Simulation summary

We ran PBEsol on r2SCAN geometries on an extra Y atom in amorphous SiOCN with 11% H (charge 0, mean over cells' lowest sites) (remark: not checked against measurements; the glass is a bond-switching model; charge or spin leaves the guest in some cells) and found that its E$_{sol}$ (ref. bulk Y) is -0.11 eV and its solution energy relative to an isolated Y atom is -4.72 eV.
When the reaction Hf(N(CH3)2)4(NH)* → Hf(HN(CH3)2)(N(CH3)2)3N* on Hf/N-terminated HfN(100) is calculated with RPBE//rev-vdW-DF2 (remark: this method puts whole depositions too far uphill), the ΔE of reaction with adsorbates at infinite separation is 0.71 eV.
When the aqueous cleavage of the Si-N bond of Si(OH)3-NHSi(NH2)3 (a cluster model of silicon nitride) by water (3 further explicit waters, in pure water, associative path) is calculated with PBE0-D3(BJ)/SMD//B3LYP-D4 (remark: this method missed its lab check; ωB97M-V's Si-N barriers are far below those from measured etch rates), the ΔG‡(25 °C, largest rise from reactants or any earlier minimum) is 74.8 kJ/mol and the log10 of the Eyring rate constant per bond (s⁻¹) in pure water at 25 °C is -0.3.
We ran HISS on Mo_Al point defect close to the interface of amorphous Al$_2$O$_3$ on amorphous InGaZnO$_4$ (0.6 Å into the amorphous Al2O3 from interface 2, at a site bonded to 4 O, Fermi level at the VBM of amorphous InGaZnO4, against bcc Mo and fcc Al) (remark: one site in one model; includes a wider rearrangement of the stack; not converged with the cell's size; an unsure charge correction; a hybrid's energy for a metal is a doubtful reference; not checked against measurements) and found that its E$_{form}$(q = +3) is -4.75 eV.